First-principles data

We ran RPBE//rev-vdW-DF2 on F-precovered Mo(321) (10.8 F per nm²) with adsorbed SiH4 (simulation cell of 1.11 nm² in the surface plane) (remark: a rough estimate, and no saddle; the path's top lies elsewhere) and found that its energy to press the molecule through the layer, relative to the gas is 1.33 eV.
When a Si atom (in ClH2Si; bonded to 2 H and Cl, and to 2 O of the surface) of the adsorbed product of the step O-H* + SiH2Cl2 → O-SiH2Cl* + HCl on hydroxylated (-111) surface of monoclinic ZrO2 with 4.5 bridging OH groups per nm² (surface coverage 0.75 nm⁻²) is calculated with r2SCAN on r2SCAN+rVV10 geometries (remark: the product may have lower forms), the Bader charge of Si (ground state) is 2.93 e, the Bader charge of Si (with the core hole, counting its charge) is 2.48 e and the adsorbate's gain of Bader electrons with the core hole (which overstates the charge transfer) is 0.52.
When an intermediate of the gas-phase oxidative addition RuCl2(CO)2 + SiH2Cl2 → RuH(SiHCl2)Cl2(CO)2 (singlet, with both the old and the new bonds) is calculated with r2SCAN-D4//ωB97X-D3(BJ) (remark: not checked against measurements), the enthalpy at 298 K relative to the separated reactants is -66.4 kJ/mol.
When In at the coincidence interface of Cu(111) with C-terminated 3C-SiC(-1-1-1) (one solute atom per 0.72 nm², matched at 13:9 surface cells, rotated by 13.9°, SiC strained by -1.4% and -1.4%) is calculated with RPBE (remark: not checked against measurements; an idealized interface, with no sites tried inside the SiC), the segregation energy from a substitutional site in bulk Cu (negative if bound) (most stable site) is -0.17 eV.
When an O atom (neighbours Ga at 1.93 Å (which has 4 O), In at 2.04 Å (4 O), In at 2.20 Å (5 O), In at 2.50 Å (5 O); 2.03 Å from the defect) at an O vacancy (charge +2; the missing O was bonded to 1 In, 1 Ga and 1 Zn; nearest metals Ga at 2.1 Å, Zn at 2.1 Å, In at 2.2 Å, Ga at 3.1 Å and Ga at 3.3 Å) in amorphous mixed oxide of indium, gallium and zinc in the atomic proportions 3:2:1 (1 eV line broadening, absolute energy scale set by the measured peak of ZnO) is calculated with LAK with a full core hole on r2SCAN geometries (remark: not checked against measurements; a learned potential made the glass), the peak cross-section of the O K-edge absorption (1st of 2 peaks) is 1.40 Mb and the peak cross-section of the O K-edge absorption (2nd of 2 peaks) is 0.58 Mb.
We ran ωB97M-V/SMD//B3LYP-D4 on HF2⁻ attack on a GeH2(SiH3)-SiH3 cluster representing SiGe with Ge–Si bond rupture in aqueous medium (no-adduct direct mechanism, +1 explicit H2O, 1 M etchant) (remark: this method missed its lab check; with so few waters the barrier may be far off; ωB97M-V's barriers for Ge and SiGe are far above those from measured etch rates) and found that its gas-phase electronic part of the Gibbs energy barrier at 25 °C is 55.1 kJ/mol, its continuum solvation part of the Gibbs energy barrier at 25 °C is 64.9 kJ/mol, its zero-point part of the Gibbs energy barrier at 25 °C is -8.4 kJ/mol, its thermal enthalpy part of the Gibbs energy barrier at 25 °C is 4.4 kJ/mol and its entropic (-TΔS) part of the Gibbs energy barrier at 25 °C is 38.3 kJ/mol.
We ran LAK on r2SCAN geometries on an O atom (bonded to 2 In and 1 Ga at 1.97 to 2.17 Å) in amorphous In-Ga-O with In:Ga = 3:1 (quenched, defect-free, sample ID 7) (remark: such values missed their lab check; a learned potential made the glass) and found that its quadrupole coupling C_Q of ¹⁷O is 4.30 MHz.
When one impact of a neutral 25 eV Ne atom on MoS2 monolayer (0° off-normal, 0 K slab, initial line of flight 1.44 and 1.89 Å from two S atoms of the top layer, depth z positive into the slab from the outermost host atom) is calculated with r2SCAN molecular dynamics (remark: one trajectory, not a mean), the kinetic energy of the slab (at 0.8 fs) is 0.00 eV, the kinetic energy of the slab (at 5 fs) is 0.00 eV, the kinetic energy of the slab (at 9.3 fs) is 0.01 eV, the kinetic energy of the slab (at 13.7 fs) is 0.19 eV, the kinetic energy of the slab (at 16.6 fs) is 0.74 eV and the kinetic energy of the slab (at 18.7 fs) is 1.44 eV.
When the protonolysis reaction RuCl4 + (CH3)3CNH2 → Ru((CH3)3CNH)Cl3 + HCl in the gas phase is calculated with ωB97X-D3(BJ) (remark: a ground state's spin is unsure), the Ru-Cl distance (reacting bond in the first reactant) is 2.16 Å, the Ru-Cl Mayer bond order (reacting bond in the first reactant) is 1.10 and the Hirshfeld charge on the Ru in the first reactant is 0.51 e.
When the ligand transfer F* + Ga(NMe2)3 → NMe2* + GaF(NMe2)2, which hands NMe2 to a top In atom (originally bonded to 3 O and 3 F) on In2O3(111) (bixbyite, Ia-3, fluorinated surface, 3.4 F/nm²) (lateral cell area of 1.78 nm²) is calculated with RPBE//r2SCAN+rVV10 (remark: not checked against measurements; the reagent may bind far more strongly at the surface's O), the adsorption energy before reaction (negative if bound) is -0.40 eV.
When vacant O site near the junction of SiO2 with the (111) surface of Si (2-coordinated site (all Si) in amorphous SiO2, 1.9 Å away from interface 1) is calculated with DFT (r2SCAN) (remark: one site in one model; shallow levels aren't counted), the stable charge across the gap of Si is 0.00 e.
When interstitial hydrogen near the interface between GeO2 and Ge(001) (0.1 Å into the Ge from interface 2, bonded to 1 O at charge +1, bonded to 1 O at charge -1) is calculated with hybrid DFT (HSE06) (remark: one site in one model; the H stays a proton, with its electrons on the stack's own atoms; this method missed its lab check), the transition level above valence band of Ge (+1/-1) is 0.54 eV, the transition level below conduction band of Ge (+1/-1) is 0.13 eV, the transition level above valence band of amorphous GeO2 (+1/-1) is 3.70 eV and the transition level below conduction band of amorphous GeO2 (+1/-1) is 1.48 eV.